{"compound": "AuMn2Ti3", "space_group": "#123", "method": "DFT-r2SCAN", "max. atomic moment [μB]": 2.77, "saturation magnetization [T]": 0.00, "magnitude of the spin polarization at the Fermi level [%]": 0.00, "ferromagnetic stabilization energy relative to the lowest competing magnetic order [meV per magnetic atom]": -7}
{"compound": "Ba2BiNbO6", "space_group": "R-3", "system": "compare: mixture", "method": "BEEF-vdW against the same mixture relaxed again", "BEEF-vdW decomposition energy ΔEd (compound minus competing-phase mixture) [meV atom⁻¹]": 20}